Simulation summary

Compound	Symmetry	Case	Theory	Remark	Result
alpha-Al2O3	-	complex formed by a carbon dopant on an aluminum site and a carbon dopant on an aluminum site, charge -2, Ci symmetry, local vibrational mode: the 4th highest of 5, shared by the defect's C and C	r2SCAN	-	angle of the motion from the c axis (for one of the defect's two C) 65 degrees
wurtzite GaN	P63mc	Al on Ga's site next to B on Ga's site, charge +1, Cs symmetry, local vibrational mode: the 5th highest of 10 found about its light atoms, in a phonon gap	r2SCAN	further local modes may be missing	angle of the motion from the c axis (for the defect's Al) 42 degrees